First-principles data

According to PET-OMat-S (machine-learned potential), Pd2Au3Ni3 (C222, #21) has a Voigt–Reuss–Hill shear modulus of 33.45 GPa, a Young's modulus (Voigt–Reuss–Hill average) of 93.93 GPa, a max. Γ phonon freq. (computed cell) of 211.9 cm-1, a ΔH_mix relative to Ni3Pd (I4/mmm) and Au3Pd (I4/mmm) of 81.44 meV/atom, a Poisson's ratio (Hill) of 0.404 and a polycrystalline longitudinal sound velocity of 3.871 km/s.